DFT results

At the r2SCAN meta-GGA level, cubic SrPtPb [P213, #198] (+3% biaxial strain in the (001) plane, other dimensions held) shows a density of states within about 0.4 eV of the Fermi level of 0.481 states/eV per atom, an energy relative to the unstrained cell of 16.77 meV/atom and a mean in-plane stress, positive in tension of 2.818 GPa.
According to r2SCAN meta-GGA, monoclinic Al6N3As2P [Cm, #8] has a density of states within about 0.4 eV of the Fermi level of 0.031 states/eV per atom.
At the DFT (PBEsol) level, monoclinic Hf3CdHg2Ga6 [C2/m, #12] shows a density of states within about 0.4 eV of the Fermi level of 0.331 states/eV per atom.
According to DFT (PBEsol), orthorhombic Ba3Ag3AlCd2Ge6 [F222, #22] has a density of states within about 0.4 eV of the Fermi level of 0.270 states/eV per atom.
At the HSE12 level, Co8BC3 [C2/m] (spins alternating (010) planes) shows a density of states within about 0.4 eV of the Fermi level of 0.150 states/eV per atom, a spin polarisation near the Fermi level of -17.57 % and a largest spin moment on one atom of 1.672 μB.
According to DFT-LDA, rhombohedral Hf3VSe8 [R-3m, #166] (remark: doubtful) has a density of states within about 0.4 eV of the Fermi level of 0.396 states/eV per atom and a largest spin moment on one atom of 1.118 μB.
According to r2SCAN meta-GGA, Sc2CoNiZn2 [Pmma] has a density of states within about 0.4 eV of the Fermi level of 0.781 states/eV per atom.
According to GFN1-xTB (tight binding), VMo3S7Se [Cm] (on the lattice of TaMo3S7Se) has a density of states within about 0.4 eV of the Fermi level of 0.561 states/eV per atom.
At the revTPSS level, hexagonal Pd3InSn2 [P6/mmm, #191] (P6/mmm order with 30% unlike pairs) shows a density of states within about 0.4 eV of the Fermi level of 0.465 states/eV per atom.
According to DFT-LDA, tetragonal LiGaSe2 [P4/nmm, #129] (Pccm order with 0% unlike pairs) has a density of states within about 0.4 eV of the Fermi level of 0.602 states/eV per atom.
At the r2SCAN+D3(BJ) level, trigonal TaWMo2S8 [P3m1, #156] shows a density of states within about 0.4 eV of the Fermi level of 0.177 states/eV per atom, a shear modulus (Hill average) of 38.87 GPa, a Young's modulus (Hill average) of 95.94 GPa, an elastic constant C11 of 232.0 GPa, an elastic constant C12 of 64.64 GPa and an elastic constant C13 of 9.14 GPa.
At the r2SCAN meta-GGA level, TaV2Ni6Mg3 [Cmmm] shows a density of states within about 0.4 eV of the Fermi level of 0.741 states/eV per atom, a shear modulus (Hill average) of 58.91 GPa, a Young's modulus (Hill average) of 154.3 GPa, a Poisson's ratio (Hill average) of 0.310, a longitudinal speed of sound in a polycrystal of 5.334 km/s and a transverse speed of sound in a polycrystal of 2.799 km/s.